Computed values

Compound; Symmetry; Theory; ε_2 at 3 eV excluding the intraband (Drude) term; ε_2 at 5 eV excluding the intraband (Drude) term
YAu4Al3; P4/mmm; DFT-r2SCAN; 9.6; 4.8